DFT results

Crystal  System  Functional  Remark  Quadrupole coupling C_Q of ¹⁷O [MHz]  Field-gradient asymmetry η
amorphous InGaZnO4 of low density (5.24 g/cm³)  O atom (bonded to 3 In and 1 Zn; 3.81 Å from the defect) at an O vacancy (charge +2; the missing O was bonded to 1 In, 1 Ga and 1 Zn; nearest metals In at 2.3 Å, Zn at 2.4 Å, Ga at 2.8 Å, In at 3.1 Å and Ga at 3.4 Å)  DFT-r2SCAN  such values missed their lab check; a learned potential made the glass  3.47  0.14